Computed values

- gas-phase ion-pair formation e⁻ + Al(C5Me5) → Al⁺ + C5Me5⁻ + e⁻: B2GP-PLYP-D3(BJ)//ωB97X-D3(BJ) (remark: not checked against measurements) thermochemical threshold energy at 0 K 8.41 eV
- gas-phase negative ion formation via e⁻ + MoH2 → MoH⁻ + H: CCSD(T)//ωB97X-D3(BJ) (remark: not checked against measurements; a ground state's spin is unsure; spin-contaminated) thermochemical threshold energy at 0 K 1.81 eV
- gas-phase dissociative ionization e⁻ + Mo(cod)(CO)4 → Mo(CO)4 + cod⁺ + 2 e⁻, cod: 1,5-cyclooctadiene: PBE0-D3(BJ)//ωB97X-D3(BJ) (remark: not checked against measurements) thermochemical threshold energy at 0 K 10.65 eV
- gas-phase ion-pair formation e⁻ + Ir(NMe2)2 → Ir(NMe2)⁺ + NMe2⁻ + e⁻: PBE0-D3(BJ)//ωB97X-D3(BJ) (remark: not checked against measurements; a ground state's spin is unsure) thermochemical threshold energy at 0 K 10.21 eV